PdNi$_3$Zr$_2$HfAs$_4$ [Pm]; DFT (r2SCAN); average QTAIM atomic volume of Hf: 13.5 Å3; average QTAIM atomic volume of Zr: 13.8 Å3; average QTAIM atomic volume of Ni: 13.1 Å3; average QTAIM atomic volume of Pd: 19.0 Å3; average QTAIM atomic volume of As: 21.0 Å3
Hg$_2$ZnO$_6$Se [P$\bar{1}$]; DFT (r2SCAN); average QTAIM atomic volume of Hg: 21.2 Å3; average QTAIM atomic volume of Zn: 8.9 Å3; average QTAIM atomic volume of Se: 8.2 Å3; average QTAIM atomic volume of O: 13.8 Å3
Cu$_3$AgF$_9$ [P2$_1$]; r2SCAN+U; average QTAIM atomic volume of Ag: 14.3 Å3; average QTAIM atomic volume of Cu: 8.3 Å3; average QTAIM atomic volume of F: 12.8 Å3
IrMoTaHf [F$\bar{4}$3m]; DFT (r2SCAN); average QTAIM atomic volume of Hf: 12.4 Å3; average QTAIM atomic volume of Ta: 14.3 Å3; average QTAIM atomic volume of Mo: 17.8 Å3; average QTAIM atomic volume of Ir: 22.7 Å3